First-principles data

PBE0-D3(BJ) on r2SCAN+rVV10 geometries run on amorphous HfO2, reaction Hf-O + H2 → Hf-H + H-O of one molecule with one Hf-O bond, at one 2.35 Å bond picked for a low transition state, with the attacked Hf bonded to 6 O, and the leaving O to 3 Hf at angles of 101° and 139° to the bond (remark: the same calculation in r2SCAN+rVV10 missed its lab check on reaction energies; a learned potential made the glass; other bonds change too; the search is unsure in glasses with a metal) finished: energy of reaction from the separated gas molecule and glass, negative when energetically favored = 0.26 eV
HSE06 run on beta-Si3N4 (P63/m, No. 176), palladium atom occupying a silicon lattice site, net magnetization 3 μB (q = -1), 2 μB (q = -2) (remark: the spin is unsure; such values missed their lab check) finished: E_rel (q = -1, from the q = -2 geometry) = 0.71 eV, Huang–Rhys factor S for relaxation in charge state -1 from the geometry of charge state -2 = 19, energy of the effective phonon mode at charge -1, 1D configuration coordinate for the -1/-2 transition = 29 meV, E_rel (q = -2, from the q = -1 geometry) = 0.69 eV, Huang–Rhys factor S for relaxation in charge state -2 from the geometry of charge state -1 = 18, energy of the effective phonon mode at charge -2, 1D configuration coordinate for the -1/-2 transition = 29 meV
LDA run on wurtzite AlN co-doped with Be (8.33% of cation sites) and Si (8.33% of cation sites), zero stress, one Al40Be4Si4N48 special quasirandom structure (SQS) finished: static dielectric constant perpendicular to c at fixed strain = 8.43, static relative permittivity εr along c at constant strain = 10.08
RPBE run on S substituting for Si at the (110) twin boundary in MnP-type NiSi, 1.47 solute atoms per nm² (remark: not checked against measurements) finished: segregation energy from the same sort of site in bulk NiSi (negative if bound) at the most stable site = -0.25 eV